Computed values

At the DFT-PBEsol level, Ni₇Si₃(100) (C2/m) (11.9 Å film) shows a surface energy of 2.18 J/m2.

At the PET-OMat-S (machine-learned potential) level, CuPtSc(100) (I4mm) (8.4 Å film) shows a surface energy of 1.64 J/m2.

According to MACE-MPA-0 (machine-learned potential), FeYB(101) (P4/nmm) (12.7 Å film) has a surface energy of 1.50 J/m2.

According to MS0, SnFr₂I₄(100) (I4/mmm) (12.3 Å film) (remark: doubtful: it includes the strain energy of another functional's geometry) has a surface energy of 0.06 J/m2.

According to r²SCAN+rVV10+SOC, AuHfN(101̄1) (R3̄m) (12.1 Å film) (remark: doubtful: it includes the strain energy of another functional's geometry) has a surface energy of 1.59 J/m2.

According to DFT-r2SCAN, Ba₄SbBr₅(110) (C2/m) (4.7 Å film) has a surface energy of 0.28 J/m2.

At the DFT-PBEsol level, Mo₆Nb(101̄0) (R3̄) (3.4 Å film) shows a surface energy of 3.24 J/m2.

According to DFT-PBEsol, TiTl₂Cl₂Br₄(110) (C2/m) (11.5 Å film) has a surface energy of 0.05 J/m2.